Simulation summary

| Formula | Space group | Functional | Remark | Result | experiment |
|---|---|---|---|---|---|
| RbCuF3 | I4/mcm | SevenNet-l3i5 (machine-learned potential) | - | G_Hill 17.43 GPa; E_Hill 43.88 GPa; elastic stiffness coefficient c11 45.13 GPa; elastic stiffness coefficient c12 4.20 GPa; elastic stiffness coefficient c13 28.57 GPa; elastic stiffness coefficient c33 113.1 GPa | - |
| monoclinic Hf2CoSi2 | C2/m | PET-OMat-S (machine-learned potential) | - | G_Hill 98.56 GPa; E_Hill 247.0 GPa; Poisson's ratio (Voigt–Reuss–Hill average) 0.253; longitudinal sound velocity v_l (polycrystalline) 5.442 km s⁻¹; transverse acoustic velocity v_T in polycrystalline form 3.128 km s⁻¹; θ_D from elastic constants 414.3 K | - |
| PtNi2Cu5 | I4/mmm | EAM (force field) | - | G_Hill 63.99 GPa; E_Hill 169.1 GPa; elastic stiffness coefficient c11 206.9 GPa; elastic stiffness coefficient c12 138.7 GPa; elastic stiffness coefficient c13 132.2 GPa; elastic stiffness coefficient c33 199.6 GPa | - |
| orthorhombic Sn2Si3C4Ge | Imm2 | SevenNet-0 (machine-learned potential) | doubtful: the cell is unstable against strain in DFT | G_Hill 53.66 GPa; E_Hill 142.1 GPa; Poisson's ratio (Voigt–Reuss–Hill average) 0.324; longitudinal sound velocity v_l (polycrystalline) 6.345 km s⁻¹; transverse acoustic velocity v_T in polycrystalline form 3.237 km s⁻¹; θ_D from elastic constants 444.4 K | - |
| rhombohedral Co2PtNi2 | R-3m | EAM (force field) | - | G_Hill 61.67 GPa; E_Hill 165.7 GPa; elastic stiffness coefficient c11 274.4 GPa; elastic stiffness coefficient c12 135.2 GPa; elastic stiffness coefficient c13 116.1 GPa; elastic stiffness coefficient c33 299.9 GPa | - |
| tetragonal Hf5Fe4Zn | P4/mmm | PBEsol | - | G_Hill 74.99 GPa; E_Hill 196.2 GPa; elastic stiffness coefficient c11 302.1 GPa; elastic stiffness coefficient c12 111.5 GPa; elastic stiffness coefficient c13 112.0 GPa; elastic stiffness coefficient c33 260.3 GPa | - |
| monoclinic InAl2P2Sb | Cm | PBEsol | - | G_Hill 34.90 GPa; E_Hill 89.37 GPa; Poisson's ratio (Voigt–Reuss–Hill average) 0.281; Vickers hardness predicted by an empirical model 5.270 GPa | - |
| tetragonal WRu3Si2 | P4/mmm | PET-OMat-S (machine-learned potential) | - | G_Hill 124.7 GPa; E_Hill 323.3 GPa; elastic stiffness coefficient c11 483.9 GPa; elastic stiffness coefficient c12 124.2 GPa; elastic stiffness coefficient c13 186.0 GPa; elastic stiffness coefficient c33 421.3 GPa | - |
| monoclinic Bi4AlGa3O12 | P2 | SevenNet-0 (machine-learned potential) | - | G_Hill 37.40 GPa; E_Hill 96.95 GPa; largest normal-mode wavenumber at the simulation cell's Brillouin-zone center 706.9 1/cm; formation energy referenced to the Pcca phases of BiGaO3 and BiAlO3 2.852 meV per atom; Poisson's ratio (Voigt–Reuss–Hill average) 0.296; longitudinal sound velocity v_l (polycrystalline) 4.200 km s⁻¹ | - |
| LaYSn2Sb2O12 | P31m | SevenNet-0 (machine-learned potential) | - | G_Hill 46.04 GPa; E_Hill 121.3 GPa; largest normal-mode wavenumber at the simulation cell's Brillouin-zone center 630.9 1/cm; formation energy referenced to the P-31m phases of LaSnSbO6 and YSnSbO6 -0.927 meV per atom; Poisson's ratio (Voigt–Reuss–Hill average) 0.317; longitudinal sound velocity v_l (polycrystalline) 5.453 km s⁻¹ | - |
| zinc-blende cadmium monosulfide | F-43m | r2SCAN | - | G_Hill 17.08 GPa; E_Hill 46.84 GPa; elastic stiffness coefficient c11 72.83 GPa; elastic stiffness coefficient c12 54.40 GPa; elastic stiffness coefficient c44 25.79 GPa; Poisson's ratio (Voigt–Reuss–Hill average) 0.371 | CdS (P63mc): shear modulus = 15 GPa, Young's modulus = 42 GPa; CdS (hexagonal, P63mc): Poisson's ratio = 0.38 (293 K, polycrystal average from single-crystal data) |
| tetragonal Cd2SiGeP4 | I-4 | HSE06 | - | G_Hill 41.78 GPa; E_Hill 106.6 GPa; formation energy referenced to the I-42d phases of CdSiP2 and CdGeP2 0.037 meV per atom; Poisson's ratio (Voigt–Reuss–Hill average) 0.275; longitudinal sound velocity v_l (polycrystalline) 5.614 km s⁻¹; transverse acoustic velocity v_T in polycrystalline form 3.126 km s⁻¹ | - |
| rhombohedral RbNbCl6 | R-3m | PBEsol | - | G_Hill 3.63 GPa; E_Hill 9.64 GPa; elastic stiffness coefficient c11 10.72 GPa; elastic stiffness coefficient c12 7.28 GPa | - |
| monoclinic HfZr3Co4Zn4 | Cm | PET-OMat-S (machine-learned potential) | - | G_Hill 56.87 GPa; E_Hill 149.6 GPa; largest normal-mode wavenumber at the simulation cell's Brillouin-zone center 245.0 1/cm; formation energy referenced to the Cmcm phases of ZrCoZn and HfCoZn 0.964 meV per atom; Poisson's ratio (Voigt–Reuss–Hill average) 0.316; longitudinal sound velocity v_l (polycrystalline) 4.968 km s⁻¹ | - |
| hexagonal TeAsCl | P63mc | PET-OMat-S+D3(BJ) (machine-learned potential) | - | G_Hill 17.59 GPa; E_Hill 43.65 GPa; elastic stiffness coefficient c11 67.55 GPa; elastic stiffness coefficient c12 21.38 GPa; elastic stiffness coefficient c13 13.31 GPa; elastic stiffness coefficient c33 36.15 GPa | - |
| orthorhombic MgPt2AlGa | Fmm2 | PET-MAD-S 1.6 (machine-learned potential) | - | G_Hill 34.90 GPa; E_Hill 95.11 GPa; largest normal-mode wavenumber at the simulation cell's Brillouin-zone center 382.6 1/cm; formation energy referenced to the Pmmn phases of MgPt2Ga2 and MgPt2Al2 -1.467 meV per atom; Poisson's ratio (Voigt–Reuss–Hill average) 0.363; longitudinal sound velocity v_l (polycrystalline) 3.995 km s⁻¹ | - |
| RbKLiAs | P21/m | MACE-MPA-0 (machine-learned potential) | - | G_Hill 6.80 GPa; E_Hill 17.76 GPa; Poisson's ratio (Voigt–Reuss–Hill average) 0.305; longitudinal sound velocity v_l (polycrystalline) 3.043 km s⁻¹; transverse acoustic velocity v_T in polycrystalline form 1.612 km s⁻¹; θ_D from elastic constants 167.7 K | - |
| tetragonal Rb4Mg4BiAs3 | I4mm | PET-OMat-S (machine-learned potential) | - | G_Hill 13.36 GPa; E_Hill 32.64 GPa; largest normal-mode wavenumber at the simulation cell's Brillouin-zone center 283.6 1/cm; formation energy referenced to the P4/nmm phases of RbMgAs and RbMgBi 16.40 meV per atom; Poisson's ratio (Voigt–Reuss–Hill average) 0.222; longitudinal sound velocity v_l (polycrystalline) 3.130 km s⁻¹ | - |
| orthorhombic Lu2Sc2CS3 | Cmmm | PET-OMAD-S (machine-learned potential) | - | G_Hill 65.26 GPa; E_Hill 161.8 GPa; largest normal-mode wavenumber at the simulation cell's Brillouin-zone center 503.5 1/cm; formation energy referenced to the Cmmm phases of Sc4CS3 and Lu4CS3 34.71 meV per atom; Poisson's ratio (Voigt–Reuss–Hill average) 0.240; longitudinal sound velocity v_l (polycrystalline) 5.337 km s⁻¹ | - |
| tetragonal TiCoNiZn | I-4m2 | PET-OMat-S (machine-learned potential) | - | G_Hill 56.49 GPa; E_Hill 152.3 GPa; elastic stiffness coefficient c11 220.5 GPa; elastic stiffness coefficient c12 118.8 GPa; elastic stiffness coefficient c13 159.8 GPa; elastic stiffness coefficient c33 189.3 GPa | - |
| orthorhombic Sn3Si2 | Imm2 | PET-OMAD-S (machine-learned potential) | - | G_Hill 24.39 GPa; E_Hill 63.42 GPa; Poisson's ratio (Voigt–Reuss–Hill average) 0.300; Vickers hardness predicted by an empirical model 3.683 GPa; longitudinal sound velocity v_l (polycrystalline) 4.175 km s⁻¹; transverse acoustic velocity v_T in polycrystalline form 2.231 km s⁻¹ | - |
| monoclinic Ir8Ni3 | C2/m | MACE-MPA-0 (machine-learned potential) | - | G_Hill 154.6 GPa; E_Hill 404.0 GPa; Poisson's ratio (Voigt–Reuss–Hill average) 0.307; longitudinal sound velocity v_l (polycrystalline) 5.402 km s⁻¹; transverse acoustic velocity v_T in polycrystalline form 2.852 km s⁻¹; θ_D from elastic constants 397.5 K | - |
| trigonal CsScGeBr6 | P312 | PBEsol | - | G_Hill 4.60 GPa; E_Hill 12.40 GPa; elastic stiffness coefficient c11 24.49 GPa; elastic stiffness coefficient c12 13.92 GPa; elastic stiffness coefficient c13 9.85 GPa | - |
| Pb3SnO6 | R-3 | MACE-MPA-0 (machine-learned potential) | - | G_Hill 48.92 GPa; E_Hill 124.9 GPa; elastic stiffness coefficient c11 180.2 GPa; elastic stiffness coefficient c12 83.43 GPa; elastic stiffness coefficient c13 46.28 GPa; elastic stiffness coefficient c33 143.0 GPa | - |